We ran DFT-PBEsol on Sr substituting for Nb in C15 NbCr2 (Fd-3m) (1 in 8) and found that its density of states within about 0.4 eV of the Fermi energy is 1.047 states/eV per atom.
When W6Si3C2N (P2) is calculated with DFT (LDA) (remark: doubtful: it includes the strain energy of another functional's geometry), the E_f is -0.1 eV atom⁻¹.